First-principles data

V2In2O3S3 [C2], ε_biax = +1.6% in the (001) plane
functional: CHGNet 0.3.0 (machine-learned potential)
energy difference ΔE with respect to the unstrained lattice: 2.023 meV per atom
average in-plane stress (tensile positive): 1.137 GPa

Si3CSn2 [P3m1], ε_biax = +4.5% in the (0001) plane, all other strains zero
functional: SCAN
energy difference ΔE with respect to the unstrained lattice: 48.08 meV per atom
average in-plane stress (tensile positive): 7.443 GPa

monoclinic cesium dihydrogen phosphate [P21/m], strained +3.38% in shear between [001] and [010]
functional: SevenNet-0 (machine-learned potential)
energy difference ΔE with respect to the unstrained lattice: -1.568 meV per atom
shear stress τ: 0.002 GPa

ordered In0.5Ga0.5Te [I4/mcm], +0.8% uniaxial deformation along [001]
functional: DFT (PBE)
energy difference ΔE with respect to the unstrained lattice: 0.273 meV per atom
longitudinal stress in uniaxial tension (+) or compression (−): 0.414 GPa

wurtzite zinc selenide [P63mc], +1% uniaxial deformation along [0001]
functional: DFT (PBE)
energy difference ΔE with respect to the unstrained lattice: 0.555 meV per atom
longitudinal stress in uniaxial tension (+) or compression (−): 0.959 GPa

SnGeBi4Se8, nanosheet, biaxially strained in plane by +1%
functional: PET-OMat-S+D3(BJ) (machine-learned potential)
energy difference ΔE with respect to the unstrained lattice: 0.931 meV per atom
mean in-plane stress (σ_xx + σ_yy)/2 (negative in compression): 0.717 N/m

SiTi [Fm-3m], ε_biax = -0.5% in the (001) plane
functional: PET-MAD-S 1.6 (machine-learned potential)
energy difference ΔE with respect to the unstrained lattice: 0.750 meV per atom
average in-plane stress (tensile positive): -1.578 GPa

Bi2Sn2Ni3 [C2/m], ε_biax = -3% in the (010) plane
functional: DFT (r2SCAN)
energy difference ΔE with respect to the unstrained lattice: 16.21 meV per atom
average in-plane stress (tensile positive): -4.862 GPa

Mn2Ba2Sb2O [P63/mmc], -1% uniaxial deformation along [0001]
functional: PET-OMat-S (machine-learned potential)
energy difference ΔE with respect to the unstrained lattice: 0.444 meV per atom
longitudinal stress in uniaxial tension (+) or compression (−): -0.484 GPa

SnSiO4 [F222], -3% biaxial strain in the (001) plane, other dimensions held
functional: MACE-MPA-0 (machine-learned potential)
energy difference ΔE with respect to the unstrained lattice: 14.77 meV per atom
average in-plane stress (tensile positive): -4.638 GPa

MoW2O9 [Cmmm], ε_biax = +3.6% in the (001) plane, all other strains zero
functional: DFT (PBEsol)
remark: doubtful
energy difference ΔE with respect to the unstrained lattice: 51.06 meV per atom

zincblende zinc sulphide [F-43m], ε_biax = +0.5% in the (111) plane
functional: PET-OMat-S (machine-learned potential)
energy difference ΔE with respect to the unstrained lattice: 0.484 meV per atom
average in-plane stress (tensile positive): 0.744 GPa

ordered Hf0.5Ti0.5O2 [Pmc21], ε_biax = -0.75% in the (100) plane
functional: PET-OMAD-S (machine-learned potential)
energy difference ΔE with respect to the unstrained lattice: 0.380 meV per atom
average in-plane stress (tensile positive): -0.465 GPa

SiO2 (silica) [C2], ε_biax = +2% in the (001) plane
functional: non-SCC DFTB (tight binding)
energy difference ΔE with respect to the unstrained lattice: 5.051 meV per atom
average in-plane stress (tensile positive): 2.501 GPa

Sn2Cu2Th [P4/nmm], ε_biax = -1% in the (001) plane
functional: PET-OMat-S (machine-learned potential)
energy difference ΔE with respect to the unstrained lattice: 1.102 meV per atom
average in-plane stress (tensile positive): -0.828 GPa

Ga5PAs4 [R3m], +1.5% biaxial strain in the (0001) plane
functional: GFN1-xTB (tight binding)
energy difference ΔE with respect to the unstrained lattice: 3.885 meV per atom
average in-plane stress (tensile positive): 1.730 GPa